Calculated properties

Formula & Space group & Case & Theory & Remark & Surface energy σ [J/m^2] \\
\hline
RhSbO4 & P21/c & (010) surface, 9.2 Å film & SevenNet-l3i5 (machine-learned potential) & - & 1.09 \\
Hf3Ru2Ni & P4/mmm & (110) surface, 9.0 Å film & optPBE-vdW & doubtful: it includes the strain energy of another functional's geometry & 2.04 \\
La3RhAl3Sn2 & P-62m & (10-10) slab, film thickness 12.9 Å & DFT (PBEsol) & - & 0.95 \\
SrSeO3 & P21/m & (100) surface, 8.4 Å film & DFT-LDA & doubtful: it includes the strain energy of another functional's geometry & 0.72 \\
SrNi2F6 & P-31m & (11-20) surface, 5.2 Å film & r2SCAN+rVV10 & doubtful: it includes the strain energy of another functional's geometry & 0.75 \\
Mn3Fe2Co2 & R-3m & (11-20) surface, 4.8 Å film & HSE06 hybrid DFT & doubtful: it includes the strain energy of another functional's geometry & 2.97 \\
CaZn3Ge2 & C2/m & (100) slab, film thickness 21.5 Å & HSE12s & doubtful: it includes the strain energy of another functional's geometry & 0.90 \\
SrRh2As2 & I4/mmm & (101) surface, 19.1 Å film & DFT-LDA & doubtful: it includes the strain energy of another functional's geometry & 1.10 \\
Nb4NiInC2 & P-6m2 & (11-20) slab, film thickness 6.2 Å & BLYP & doubtful: it includes the strain energy of another functional's geometry & 1.80 \\
Ag4TeO5 & I4/m & (100) slab, film thickness 12.4 Å & HSE06 hybrid DFT & doubtful: it includes the strain energy of another functional's geometry & 0.98 \\
Au5Cu2 & C2/c & (001) slab, film thickness 10.9 Å & PET-OMAD-S (machine-learned potential) & doubtful: the cells may differ in a second way, such as a distortion that only some of them made, so their differences needn't come from the stated change & 1.21 \\
PtNi3 & C2/m & (010) slab, film thickness 5.2 Å & MACE-MPA-0 (machine-learned potential) & - & 2.20 \\